Simulation summary

When Zr substituting for In in Bi2Te3-type In2Te3 (R-3m) (1 in 14) is calculated with vdW-DF3-opt1 (remark: doubtful: it includes the strain energy of another functional's geometry), the energy of substitution is -1.37 eV.